Computed values

monoclinic BiSeO2 in Cm, monoclinic by r2SCAN+rVV10 => density 7.76 g/cm³, energy above competing phases 73 meV/atom, cohesive energy 3.73 eV/atom
monoclinic ZnTa2O5 in C2/c, monoclinic by DFT-r2SCAN => density 9.06 g/cm³, energy above competing phases 295 meV/atom, cohesive energy 6.36 eV/atom